Calculated properties

GFN1-xTB (tight binding) run on NbMoS₄ [Cm], Ta atom occupying a Nb lattice site, with 16.7% tantalum finished: electronic DOS in a window of about ±0.4 eV centered on the Fermi energy = 0.547 states/eV per atom
PBEsol run on Si₄GeC₃ [P-43m], P atom occupying a Ge lattice site, 1 of 4 replaced finished: electronic DOS in a window of about ±0.4 eV centered on the Fermi energy = 0.046 states/eV per atom
rev-vdW-DF2 run on SnSi₄Ge₅ [Cm], neutral Si vacancy (site 2 of 4), periodic cell with 30 atoms finished: electronic DOS in a window of about ±0.4 eV centered on the Fermi energy = 0.209 states/eV per atom
r2SCAN run on hexagonal niobium diboride finished: electronic DOS in a window of about ±0.4 eV centered on the Fermi energy = 0.323 states/eV per atom, frequency of the highest optical mode at Γ in the computed cell = 781.5 cm^-1
r2SCAN run on C15 ZrZn2 [Fd-3m], Ag substituting for Zn, 1 in 16 (remark: doubtful) finished: electronic DOS in a window of about ±0.4 eV centered on the Fermi energy = 0.939 states/eV per atom
r2SCAN run on BaZn₂P₂ [I4/mmm] (remark: doubtful: the average over energy may be far from the value at the Fermi level itself, and can even change the other way) finished: electronic DOS in a window of about ±0.4 eV centered on the Fermi energy = 0.042 states/eV per atom
LDA run on HfTiSi2 [P21/m] finished: electronic DOS in a window of about ±0.4 eV centered on the Fermi energy = 0.375 states/eV per atom
r2SCAN run on RhIrO4 [Cmmm], neutral N interstitial, 24-atom cell finished: electronic DOS in a window of about ±0.4 eV centered on the Fermi energy = 0.449 states/eV per atom
LDA run on IrPtNi₂Si₄ [Pm] finished: electronic DOS in a window of about ±0.4 eV centered on the Fermi energy = 0.263 states/eV per atom
r2SCAN run on HfTi₂N₃ [P-3m1], Mo atom occupying a Ti lattice site, with 25% molybdenum finished: electronic DOS in a window of about ±0.4 eV centered on the Fermi energy = 0.432 states/eV per atom
revPBE run on PdAu₂Ag [P2/m] finished: electronic DOS in a window of about ±0.4 eV centered on the Fermi energy = 0.320 states/eV per atom
LDA run on Sn₃SiGe₄ [P-43m] (remark: doubtful) finished: electronic DOS in a window of about ±0.4 eV centered on the Fermi energy = 0.062 states/eV per atom
vdW-DF-cx run on Ti₂HfCN₂ [P3m1], vanadium atom occupying a Ti lattice site (next to 3 C and 3 N), with 25% vanadium finished: electronic DOS in a window of about ±0.4 eV centered on the Fermi energy = 0.399 states/eV per atom
rVV10 run on ScBSe₃ [I-4m2], biaxially strained by -1.5% in the ordered crystal's own (001) plane finished: electronic DOS in a window of about ±0.4 eV centered on the Fermi energy = 0.238 states/eV per atom
PBE+D3(BJ) run on MoTaS₂Se₂ [P3m1], As atom occupying a S lattice site (next to 3 Ta), 1 of 8 replaced finished: electronic DOS in a window of about ±0.4 eV centered on the Fermi energy = 0.375 states/eV per atom
PBE run on NaW7 [P-4m2] finished: electronic DOS in a window of about ±0.4 eV centered on the Fermi energy = 0.674 states/eV per atom, mixing enthalpy (reference states: Na and W, both in space group Pm-3n) = 553.8 meV atom⁻¹
PBEsol run on HfTiBN [R3m] finished: electronic DOS in a window of about ±0.4 eV centered on the Fermi energy = 0.256 states/eV per atom
r2SCAN run on Ti [P6/mmm] finished: electronic DOS in a window of about ±0.4 eV centered on the Fermi energy = 0.996 states/eV per atom
PBEsol run on α-Sn [Fd-3m], Ga substituting for Sn, 1 in 32 (remark: doubtful) finished: electronic DOS in a window of about ±0.4 eV centered on the Fermi energy = 0.145 states/eV per atom
PBEsol run on Si7C [Cm] finished: electronic DOS in a window of about ±0.4 eV centered on the Fermi energy = 0.104 states/eV per atom, mixing enthalpy (reference states: Si and C, both in space group C2/m) = 145.8 meV atom⁻¹
r2SCAN run on T1-pentamolybdenum trisilicide, In atom occupying a Si lattice site (next to 8 Mo and 2 Si), with 16.7% indium finished: electronic DOS in a window of about ±0.4 eV centered on the Fermi energy = 0.548 states/eV per atom
PBEsol run on W₃MoGeSi₇ [Cm] finished: electronic DOS in a window of about ±0.4 eV centered on the Fermi energy = 0.140 states/eV per atom
r²SCAN+D3(BJ)-ATM run on Ag6InSn [Pmm2], neutral Sn vacancy, 32-atom cell finished: electronic DOS in a window of about ±0.4 eV centered on the Fermi energy = 0.249 states/eV per atom
vdW-DF run on Zr₄VC₅ [R-3m], B atom occupying a C lattice site (site 2 of 3), with 20% boron finished: electronic DOS in a window of about ±0.4 eV centered on the Fermi energy = 0.341 states/eV per atom